a (10-10)-oriented Ge1 Hf2 Mn3 surface (P63/mmc, no. 194) (8.5 Å slab) was studied in DFT-PBEsol, where its DOS within ~0.2 eV of EF equals 1.158 states/eV per atom, its spin polarization near the Fermi level equals 18.10 % and its max. atomic spin moment ms equals 3.168 Bohr magnetons.

Within v2-sregTM, a (101) film of Fe3Pt2Pd (about 10 Å thick ({301} on the underlying tetragonal axes)) is found to have a DOS within ~0.2 eV of EF of 0.727 states/eV per atom, a spin polarization near the Fermi level of -52.87 % and a max. atomic spin moment ms of 3.108 Bohr magnetons.

Within DFT (LDA), a (001)-oriented Al2 Ga1 Mg2 surface (P2/m, no. 10) (6.9 Å slab) is found to have a DOS within ~0.2 eV of EF of 0.417 states/eV per atom.

Within HSEsol, a (001)-oriented Cu2 Rh1 Se4 surface (P2/m, no. 10) (17.1 Å slab) is found to have a DOS within ~0.2 eV of EF of 0.314 states/eV per atom.

Within BEEF-vdW, a (11-20)-oriented Co2 Hf3 Ni1 Si3 surface (P3m1, no. 156) (5.9 Å slab) is found to have a DOS within ~0.2 eV of EF of 0.890 states/eV per atom.

Within DFT-PBEsol, the (10-10) surface of RhCoPt2 (R-3m) (7.8 Å film) is found to have a DOS within ~0.2 eV of EF of 1.497 states/eV per atom, a spin polarization near the Fermi level of -15.02 % and a max. atomic spin moment ms of 2.027 Bohr magnetons.

Cr1 Ti1 V2 (P4/mmm, no. 123) was studied in mBEEF, where its DOS within ~0.2 eV of EF equals 1.475 states/eV per atom and its mean carrier speed at the Fermi energy equals 2.929 10⁵ m/s.

Within DFT-HSE06, the (001) surface of SrLaSi3 (Cmcm) (14.1 Å film) is found to have a DOS within ~0.2 eV of EF of 0.427 states/eV per atom.

Within DFT (LDA), C4 Hf1 Nb1 Ta2 (R3m, no. 160) is found to have a DOS within ~0.2 eV of EF of 0.297 states/eV per atom.

a (11-20)-oriented Al2 Ba1 Pt1 surface (R3m, no. 160) (10.9 Å slab) was studied in DFT-PBEsol (remark: doubtful), where its DOS within ~0.2 eV of EF equals 0.636 states/eV per atom.

a (100)-oriented Ag2 Pd6 Pt1 surface (C2/m, no. 12) (8.3 Å slab) was studied in DFT-PBEsol, where its DOS within ~0.2 eV of EF equals 1.545 states/eV per atom.

Within DFT-PBEsol, a (10-10) film of Mg3Y2Au4 (about 8 Å thick (on the ordered crystal's own axes), with Cu for the outermost Au) is found to have a DOS within ~0.2 eV of EF of 0.533 states/eV per atom.